| crystal | space group | case | method | result |
|---|---|---|---|---|
| MgCd3S3Se | Pmm2 | - | HSE06 | calculated band gap 2.25 eV |
| cadmium aluminum chloride (CdAlCl4) | P-1 | isolated sheet, 1L | sX-LDA | calculated smallest direct gap 3.799 eV |
| CoCr2Te4 | - | (001) film, about 12 Å thick (on the ordered crystal's own axes), with S for the outermost Te | PBEsol | electron work function 4.80 eV |
| manganese tin selenide (MnSnSe4) | C2/m | Vac_Sn^{0} center, supercell of 36 atoms | r2SCAN+rVV10 | mean outward relaxation of the nearest neighbours around the defect -0.162 Å; maximum atomic displacement in the host lattice 0.321 Å |
| Sn8Bi2As3P | Pm | - | r2SCAN | mean atomic volume 27.0 Å3/atom |
| HfRh3Ge2 | P63/mmc | - | PBEsol | near-Fermi-level density of states (DOS, window half-width ≈ 0.4 eV) 0.334 states/eV per atom; shear modulus (VRH average) 78.31 GPa; isotropic Young's modulus in the Voigt–Reuss–Hill (VRH) scheme 209.2 GPa; stiffness matrix element C11 343.4 GPa; stiffness matrix element C12 186.7 GPa; stiffness matrix element C13 140.1 GPa |
| Y3CBi | P63/mmc | (10-10) surface, 5.8 Å film | LDA | electron work function 3.06 eV |
| palladium gallium oxide (PdGaO2) | P6_3/mmc | Vac_Pd^{0} center, 32-atom supercell, referenced to the pure elements | r2SCAN | E_form 1.83 eV |